The point defect Ru_i in m-hafnium oxide (total magnetic moment 1 μB for q = +1 and 0 μB for q = 0) was studied in DD-r2SCAN (remark: the host also self-traps holes; such values missed their lab check), where its spectral width of the emission at T = 0 K (h⁺ capture, initial q = 0) equals 0.47 eV.